With a tunnelling model on HSE06 with spin–orbit coupling, we obtain for phosphorus substituted for silicon at site 6 (next to 4 Ti and 3 Si) in atomic layer 1 of wide sample 4 of an amorphous Ti0.50Si0.50 contact on silicon a log10 of the contact resistivity in Ω cm² of -9.25.
With kinetic Monte Carlo on PET-MAD (a learned potential), we obtain for oxygen on a monolayer of Pd on Ru(0001), after 3 L of O2 at 350 K an oxygen coverage of 0.47 ML.
With HSE06 (VASP, on relaxed structures, arrangements: 3, test path: True), we obtain for Si hopping along Si²⁺-O-Si³⁺ at a Si(110)/SiO2 interface, model C (across 28: Si-O-Si 144°) at +3.2% strain a migration barrier of 2.37 eV.
With HSE06 with spin–orbit coupling, we obtain for sample 3 of the contact of amorphous Ni0.50Si0.50 on silicon with Si replaced by P at plane 2, site 1 (4 Si neighbours) a segregation energy from the bulk of -1.16 eV and a shift of the electron barrier of -0.654 eV.
Calculations on a Σ9(114) grain boundary in Mo with S for its roomy atom with LDA (SIESTA, on a learned potential's structure, basis: double-ζ polarised, mesh ang: 28, transmission mesh ang: 130) yield a specific resistance of 0.899 fΩ m².
Calculations on O* on Au_ML/Pd/Au(111) with the mean of r2SCAN and BEEF-vdW yield a O adsorption energy at 1/4 ML of -0.05 eV, a upright O vibration at 1/4 ML of 366 cm⁻¹ and an energy of swapping the top two layers under oxygen of -0.32 eV/atom.
Calculations on sample 11 of the contact of amorphous Ti0.50Si0.50 on silicon with Si replaced by Al at plane 3, site 1 (4 Si neighbours) with HSE06 with spin–orbit coupling yield a segregation energy from the bulk of -0.84 eV and a shift of the electron barrier of 0.279 eV.
With r2SCAN (VASP, free layers: 2, k points: 12, layers: 4), we obtain for oxygen on a monolayer of Ir on Rh on Ir(111) at -3% strain a O adsorption energy at 1/4 ML of -1.52 eV.
With r2SCAN (our DFT code, on a learned potential's structure, mesh ang: 45), we obtain for a (10-12) grain boundary in Ru a boundary energy of 1.003 J/m².
Calculations on a Σ13(510) copper grain boundary with sulfur replacing the host atom at the large-volume site with LDA (CP2K, on a learned potential's structure) yield a specific resistance of 0.529 fΩ m².
Calculations on atomic oxygen on the Pd monolayer supported on Os(0001) with r2SCAN (VASP, four layers) yield a O adsorption energy at 1/4 ML of -0.94 eV, a O adsorption energy from 1/4 to 1/2 ML of -0.42 eV and a O adsorption energy from 1/2 to 1 ML of 0.92 eV.
Calculations on O/Os(0001) with the mean of r2SCAN and BEEF-vdW yield a O adsorption energy at 1/4 ML of -2.55 eV, a O adsorption energy from 1/4 to 1/2 ML of -2.06 eV, a O adsorption energy from 1/2 to 1 ML of -1.43 eV, a change in work function at 1/4 ML of 0.01 eV, a upright O vibration at 1/4 ML of 507 cm⁻¹ and an energy of swapping the top two layers under oxygen of 0.00 eV/atom.
Calculations on a Ru (10-13) GB with O segregated to interstice 1, C to the expanded substitutional site and S to the compressed substitutional site with LDA (SIESTA, on a learned potential's structure, basis: double-ζ polarised, mesh ang: 28, reach ang: 12, transmission mesh ang: 130) yield a specific resistance of 1.199 fΩ m².
With HSE06 with spin–orbit coupling, we obtain for C substituting for Ge in plane 1 at the interface of amorphous Ti0.50(Si,Ge)0.50 on Si0.5Ge0.5 (site 3, with 3 Ti, 1 Ge and 1 Si neighbors, sample 13) a segregation energy from the bulk of -0.17 eV and a shift of the electron barrier of 0.196 eV.
With r2SCAN (our DFT code, on a learned potential's structure), we obtain for the co-doped Σ19(116) Mo grain boundary (S in interstice 1, O in interstice 2, O substituting for Mo at the compact site) a specific resistance of 1.392 fΩ m².
With r2SCAN (VASP, unrelaxed), we obtain for As for Ge in the film (site 3, with 1 Ti and 3 Si as neighbours) at a contact of amorphous Ti0.50(Si,Ge)0.50 on Si0.5Ge0.5, sample 7 a segregation energy from the bulk of -0.95 eV and a shift of the electron barrier of -0.110 eV.